First-principles data

Task: estimate the r²SCAN result for Sc$_{4}$MgAgAl$_{2}$ (space group R$\bar{3}$m).
Answer: plasma frequency 2.81 eV, rms Fermi velocity 2.84 ×10⁵ m/s and resistivity times mean free path 19.2 ×10⁻¹⁶ Ω m²

Q: What does r²SCAN give for Sc3AgAu (space group Cmcm)?
A: The plasma frequency is 3.06 eV, the rms Fermi velocity is 3.09 ×10⁵ m/s, the resistivity times mean free path is 17.9 ×10⁻¹⁶ Ω m², the lowest plasma frequency is 1.57 eV, the highest plasma frequency is 3.65 eV and the resistivity times mean free path along best axis is 12.9 ×10⁻¹⁶ Ω m².

Task: estimate the r²SCAN result for Ti$_{2}$NbSe$_{4}$ (space group C2/m).
Answer: plasma frequency 1.84 eV, rms Fermi velocity 2.65 ×10⁵ m/s, resistivity times mean free path 41.7 ×10⁻¹⁶ Ω m², lowest plasma frequency 1.11 eV, highest plasma frequency 2.30 eV and resistivity times mean free path along best axis 27.8 ×10⁻¹⁶ Ω m²

Q: What does r²SCAN give for Rh$_{2}$Ir$_{9}$Pt (space group P4/mmm)?
A: The plasma frequency is 8.78 eV, the rms Fermi velocity is 6.39 ×10⁵ m/s, the resistivity times mean free path is 4.36 ×10⁻¹⁶ Ω m², the lowest plasma frequency is 8.49 eV, the highest plasma frequency is 8.92 eV and the resistivity times mean free path along best axis is 4.22 ×10⁻¹⁶ Ω m².

Task: estimate the r²SCAN result for Ni14CuAl (space group Amm2).
Answer: plasma frequency 5.03 eV, rms Fermi velocity 3.14 ×10⁵ m/s, resistivity times mean free path 8.17 ×10⁻¹⁶ Ω m², lowest plasma frequency 4.63 eV, highest plasma frequency 5.35 eV and resistivity times mean free path along best axis 6.63 ×10⁻¹⁶ Ω m²

Q: What does r²SCAN+rVV10 give for Y$_{6}$Ge$_{2}$BiSe$_{3}$ (space group C2/m)?
A: The plasma frequency is 3.02 eV, the rms Fermi velocity is 6.93 ×10⁵ m/s, the resistivity times mean free path is 38.4 ×10⁻¹⁶ Ω m², the lowest plasma frequency is 2.60 eV, the highest plasma frequency is 3.37 eV and the resistivity times mean free path along best axis is 32.3 ×10⁻¹⁶ Ω m².

Q: What does r²SCAN give for Sc$_{4}$Ru$_{3}$Si (space group P4/mmm)?
A: The plasma frequency is 5.45 eV, the rms Fermi velocity is 6.12 ×10⁵ m/s, the resistivity times mean free path is 10.7 ×10⁻¹⁶ Ω m², the lowest plasma frequency is 3.46 eV, the highest plasma frequency is 6.22 eV and the resistivity times mean free path along best axis is 8.35 ×10⁻¹⁶ Ω m².

Q: What does r²SCAN give for CoRhAs (space group Pnma)?
A: The plasma frequency is 2.72 eV, the rms Fermi velocity is 2.65 ×10⁵ m/s, the resistivity times mean free path is 21.4 ×10⁻¹⁶ Ω m², the lowest plasma frequency is 2.60 eV, the highest plasma frequency is 2.78 eV and the resistivity times mean free path along best axis is 19.9 ×10⁻¹⁶ Ω m².